Computed values

cubic Mg₂Sn(110) grown on monoclinic ZrMo₂O₈(001) was studied in r2SCAN+rVV10 with HSE06 band edges, where its valence band lineup (Mg₂Sn measured from ZrMo₂O₈) equals 3.99 eV and its conduction band lineup (Mg₂Sn measured from ZrMo₂O₈) equals -0.29 eV. Within r²SCAN, Bi in place of As at the interface of Al0.25Ga0.75As on GaAs(001) (0.78×10¹⁴ per cm²) is found to have a ΔE_seg (GaAs bulk → interface) of 0.00 eV, a ΔE_seg (Al₀.₂₅Ga₀.₇₅As bulk → interface) of -0.10 eV and a change in band lineup (Al₀.₂₅Ga₀.₇₅As minus GaAs) of 0.00 eV. Within r²SCAN, largely disordered Pb on amorphous Al2O3 with 2 O/nm² between them (remark: a learned potential made the glass; this method failed its lab check) is found to have an effective work function of the metal on the dielectric of 4.600 eV. Within r2SCAN+rVV10, Li(110) on MgSiN2(100) (β-NaFeO2 structure) is found to have an interfacial separation of 1.56 Å. Within r²SCAN, the a-Al₂O₃/AuZr interface (remark: a learned potential made the glass; this method failed a lab check: effective work function on HfO₂) is found to have an effective work function of the metal on the dielectric of 3.828 eV. Ru2B3 on c-BN(001) was studied in r²SCAN, where its interfacial energy equals 3.92 J/m². Bi(0001) bonded to AlN(112̄0) was studied in r2SCAN+rVV10, where its interfacial separation equals 2.62 Å. a PtCoO₂/Ga₂AsSb(001) Schottky contact was studied in r2SCAN with HSE06 band edges (remark: this method failed its lab check), where its Schottky barrier height for electrons equals 0.15 eV and its Schottky barrier height for holes equals 0.26 eV. Within r2SCAN+rVV10, orthorhombic Zn₂SnO₄(010) [spinel (110)] covered by tetragonal AlInAs₂(112) [zincblende (110)] is found to have an ideal work of separation of 2.11 J/m², a d_min (film–substrate) of 1.78 Å and an interfacial dipole energy of 0.53 eV. Within r2SCAN with HSE06 band edges, a Mo₃Si/Si(111) Schottky contact, with interfacial B (remark: this method failed its lab check) is found to have a Schottky barrier height for electrons of 0.49 eV and a Schottky barrier height for holes of 0.63 eV. Within r2SCAN with HSE06 band edges, a ScCo₂/4H-SiC(0001) Schottky contact (remark: this method failed its lab check) is found to have a Schottky barrier height for electrons of 1.60 eV and a Schottky barrier height for holes of 1.53 eV. Within r²SCAN, Ge on (001)-oriented Si₀.₂₅Ge₀.₇₅ with Sb occupying Ge or Si lattice sites at the interface (impurity sheet density 0.79×10¹⁴ cm⁻²) (remark: the alloy is an ordered stand-in) is found to have a ΔE_seg (Si₀.₂₅Ge₀.₇₅ bulk → interface) of -0.01 eV and a segregation energy from bulk Ge of 0.02 eV. tetragonal BiOF(001) covered by orthorhombic TiP₂S₆(100) was studied in r2SCAN+rVV10, where its ideal work of separation equals 0.14 J/m², its d_min (film–substrate) equals 2.82 Å and its interfacial dipole energy equals -0.06 eV. Within HSE06, cubic AlAs(110) grown on tetragonal InGaAs₂(100) [zincblende (110)], fit 2 (remark: not checked against measurements) is found to have a valence band lineup (AlAs measured from InGaAs₂) of -0.75 eV and a conduction band lineup (AlAs measured from InGaAs₂) of 0.64 eV. Mo0.25W0.75S2 on SnS was studied in r2SCAN+rVV10 with HSE06 band edges, where its conduction band lineup (Mo₀.₂₅W₀.₇₅S₂ measured from SnS) equals -0.856 eV. orthorhombic Zn₂SnO₄(100) [spinel (110)] grown on cubic AlSb(110) was studied in r2SCAN+rVV10 with HSE06 band edges, where its valence band lineup (Zn₂SnO₄ measured from AlSb) equals -2.26 eV and its conduction band lineup (Zn₂SnO₄ measured from AlSb) equals -1.00 eV.